First-principles data

Task: estimate the rev-vdW-DF2 on r2SCAN+rVV10 geometries result for the system of one NH3 molecule and an unsupported graphene layer with a benzene-like C6 unit cut out and each of the 6 rim atoms functionalized with one H (remark: r2SCAN+rVV10 missed its lab check on the few such cases measured; partly strain, at r2SCAN+rVV10's lattice constant).
Answer: energy at the translocation transition state relative to the isolated gas species and membrane 1.75 eV and energy barrier Eb for crossing the membrane from the physisorption well 2.11 eV